Simulation summary

We ran LAK ΔSCF on r²SCAN geometries on a Zr atom (bonded to 5 O at 1.94 to 2.24 Å; 3.1 Å into the monoclinic ZrO2(010) from the electrode's outer plane) in a stack of (010)-oriented monoclinic ZrO₂ between two (001)-oriented TiN electrodes (remark: atoms' shifts narrowly missed their lab check; one small model of the interface; the stack has a lower, rebuilt form; the stack's own moments are left out; a final state screened by an electron from the metal, up to 1 eV under the poorly screened one; the oxide's binding energies are probably too high) and found that its Zr 3d chemical shift with respect to ZrF₄ vapour (solid's binding energy from the Fermi level, vapour's from the vacuum level) is -9.01 eV.